First-principles data

- C1 Hf4 N2 in P1̄, #2: r²SCAN cell volume per atom 13.6 Å3/atom
- Pb3 Se3 Te1 Zn1 in Pmm2, #25: PBEsol cell volume per atom 35.4 Å3/atom